Compound, Symmetry, System, Method, Result, experimental value
Ta₅MoN₆, P6̄m2, +2.4% biaxial strain in the (0001) plane, r²SCAN, unit-cell parameter a 3.006 Å; cell length c 17.07 Å; crystallographic density Dx 13.48 g/cm³; nearest-neighbor distance averaged over all atoms 2.242 Å; shortest Mo–X distance (X in the first shell) 2.230 Å; maximum first-shell bond length around molybdenum 2.230 Å, -
Ti4C3, R3m, +2% uniaxial strain along [0001], GGA-PBEsol, unit-cell parameter a 3.054 Å; cell length c 29.81 Å; crystallographic density Dx 4.707 g/cm³; nearest-neighbor distance averaged over all atoms 2.084 Å; shortest C–X distance (X in the first shell) 2.047 Å; maximum first-shell bond length around carbon 2.224 Å, -
AuAlO2, R-3m, at 1.5 GPa, GGA-PBE, unit-cell parameter a 2.861 Å; cell length c 18.92 Å; crystallographic density Dx 9.509 g/cm³; nearest-neighbor distance averaged over all atoms 2.121 Å; shortest O–X distance (X in the first shell) 1.916 Å; maximum first-shell bond length around oxygen 1.916 Å, -
RbYCdN2, P222, -2.4% biaxial strain in the (100) plane, GGA-PBEsol, unit-cell parameter a 5.917 Å; b-axis lattice constant 5.973 Å; cell length c 6.520 Å; crystallographic density Dx 4.537 g/cm³; nearest-neighbor distance averaged over all atoms 2.447 Å; shortest Cd–X distance (X in the first shell) 2.358 Å, -
TmFeSi₂, Immm, -, GGA-PBE, unit-cell parameter a 5.204 Å; b-axis lattice constant 7.966 Å; cell length c 17.91 Å, -
CdNi2S2O10, Fddd, -, PBE+U, unit-cell parameter a 7.494 Å; b-axis lattice constant 12.13 Å; cell length c 14.88 Å, -
MnAl2O4 spinel, Fd-3m, -, PBE+U, unit-cell parameter a 8.300 Å, "a = 8.258 Å (galaxite, spinel, 298 K, X-ray diffraction)"
Mn₃Fe₃Ge₂, P6̄m2, -3% uniaxial strain along [0001], GGA-PBEsol, unit-cell parameter a 5.136 Å; cell length c 3.960 Å; crystallographic density Dx 8.768 g/cm³; nearest-neighbor distance averaged over all atoms 2.456 Å; shortest Mn–X distance (X in the first shell) 2.439 Å; maximum first-shell bond length around manganese 2.678 Å, -